First-principles data

Compound & Symmetry & Functional & Computed least direct gap [eV] & Computed band gap with spin-orbit coupling [eV] & Computed least direct gap with spin-orbit coupling [eV] \\
\hline
CaYCuAs₂ & P6₃mc & HSE06 & 1.44 & 0.19 & 1.36 \\